DFT results

## W3Al on amorphous ZrO2
r²SCAN results
remark: a learned potential made the glass; this method failed a lab check: effective work function on HfO₂
effective metal work function: 3.969 eV

## ZrO2 with a Re3Nb overlayer
r²SCAN results
remark: a learned potential made the glass; this method failed a lab check: effective work function on HfO₂
effective metal work function: 4.004 eV

## Ti3Co on amorphous HfO2
r²SCAN results
remark: a learned potential made the glass; this method failed a lab check: effective work function on HfO₂
effective metal work function: 3.535 eV

## ZrO2 with a crystalline Ta3ZrN4 overlayer, with 2 interfacial O atoms per nm²
r²SCAN results
remark: a learned potential made the glass; this method failed its lab check
effective metal work function: 4.814 eV

## Al2O3 with a Pt3Si overlayer
r²SCAN results
remark: a learned potential made the glass; this method failed a lab check: effective work function on HfO₂
effective metal work function: 5.052 eV

## HfSiO4 with a crystalline MoPt overlayer, with 4.5 interfacial O atoms per nm²
r²SCAN results
remark: a learned potential made the glass; this method failed its lab check
effective metal work function: 5.201 eV

## Al2O3 with a crystalline IrW overlayer
r²SCAN results
remark: a learned potential made the glass; this method failed its lab check
effective metal work function: 4.970 eV

## HfO2 with a crystalline Hf3MoN4 overlayer
r²SCAN results
remark: a learned potential made the glass; this method failed its lab check
effective metal work function: 3.380 eV

## Rh3Sn on amorphous HfO2
r²SCAN results
remark: a learned potential made the glass; this method failed a lab check: effective work function on HfO₂
effective metal work function: 4.455 eV

## HfSiO4 with a crystalline Cu3Ir overlayer, with 2 interfacial O atoms per nm²
r²SCAN results
remark: a learned potential made the glass; this method failed its lab check
effective metal work function: 5.300 eV

## ZrO2 with a crystalline Mo3Ru overlayer, with 4.5 interfacial O atoms per nm²
r²SCAN results
remark: a learned potential made the glass; this method failed its lab check
effective metal work function: 4.382 eV

## AlMo on amorphous ZrO2
r²SCAN results
remark: a learned potential made the glass; this method failed a lab check: effective work function on HfO₂
effective metal work function: 3.771 eV

## crystalline Ni3Rh on amorphous HfO2 with 7 O/nm² between them
r²SCAN results
remark: a learned potential made the glass; this method failed its lab check
effective metal work function: 5.721 eV

## Al2O3 with a crystalline Nb3ZrC4 overlayer, with 2 interfacial O atoms per nm²
r²SCAN results
remark: a learned potential made the glass; this method failed its lab check
effective metal work function: 5.134 eV

## HfO2 with a crystalline WAlN2 overlayer, with 7 interfacial O atoms per nm²
r²SCAN results
remark: a learned potential made the glass; this method failed its lab check
effective metal work function: 4.886 eV

## Al2O3 with a crystalline Zr3Nb overlayer
r²SCAN results
remark: a learned potential made the glass; this method failed its lab check
effective metal work function: 3.722 eV

## ZrO2 with a crystalline TiAlN2 overlayer
r²SCAN results
remark: a learned potential made the glass; this method failed its lab check
effective metal work function: 3.449 eV

## ZrO2 with a Co3Ca overlayer
r²SCAN results
remark: a learned potential made the glass; this method failed a lab check: effective work function on HfO₂
effective metal work function: 3.548 eV

## crystalline NbPt on amorphous HfO2 with 7 O/nm² between them
r²SCAN results
remark: a learned potential made the glass; this method failed its lab check
effective metal work function: 4.746 eV

## Al2O3 with a crystalline Mo3ZrC4 overlayer, with 2 interfacial O atoms per nm²
r²SCAN results
remark: a learned potential made the glass; this method failed its lab check
effective metal work function: 4.267 eV

## ZrO2 with a crystalline WZrN2 overlayer, with 7 interfacial O atoms per nm²
r²SCAN results
remark: a learned potential made the glass; this method failed its lab check
effective metal work function: 4.345 eV

## Al2O3 with a crystalline VN overlayer, with 7 interfacial O atoms per nm²
r²SCAN results
remark: a learned potential made the glass; this method failed its lab check
effective metal work function: 6.184 eV

## ZrO2 with a W3La overlayer
r²SCAN results
remark: a learned potential made the glass; this method failed a lab check: effective work function on HfO₂
effective metal work function: 3.542 eV

## HfO2 with a crystalline TaN overlayer
r²SCAN results
remark: a learned potential made the glass; this method failed its lab check
effective metal work function: 4.668 eV

## Al2O3 with a BiNi overlayer
r²SCAN results
remark: a learned potential made the glass; this method failed a lab check: effective work function on HfO₂
effective metal work function: 4.355 eV

## HfO2 with a Tc3Cu overlayer
r²SCAN results
remark: a learned potential made the glass; this method failed a lab check: effective work function on HfO₂
effective metal work function: 4.073 eV

## HfO2 with a largely disordered Be3Al overlayer, with 4.5 interfacial O atoms per nm²
r²SCAN results
remark: a learned potential made the glass; this method failed its lab check
effective metal work function: 3.411 eV

## HfO2 with a NbSb overlayer
r²SCAN results
remark: a learned potential made the glass; this method failed a lab check: effective work function on HfO₂
effective metal work function: 4.309 eV

## Ta3V on amorphous ZrO2
r²SCAN results
remark: a learned potential made the glass; this method failed a lab check: effective work function on HfO₂
effective metal work function: 4.048 eV

## HfO2 with a Sn3Al overlayer
r²SCAN results
remark: a learned potential made the glass; this method failed a lab check: effective work function on HfO₂
effective metal work function: 3.819 eV

## HfSiO4 with a crystalline MoVN2 overlayer
r²SCAN results
remark: a learned potential made the glass; this method failed its lab check
effective metal work function: 4.298 eV

## Al2O3 with a NiW overlayer
r²SCAN results
remark: a learned potential made the glass; this method failed a lab check: effective work function on HfO₂
effective metal work function: 4.197 eV